Calculations on the second intermediate in the aqueous cleavage of the Si-B bond of Si(OH)3-BH3⁻ (a cluster model of boron-doped silicon) by F⁻ (3 further explicit waters, etchant at 1 mol/L, dissociative path; at this point: with the bond broken and nothing in its place) with ωB97M-V/SMD//B3LYP-D4 (remark: continuum solvation is poor at so high a charge) yield a Si-B Wiberg bond order (bond to the leaving group) of 0.17, an intrinsic atomic orbital charge on the central Si of 1.84 e and an intrinsic atomic orbital charge on the leaving B of -0.33 e.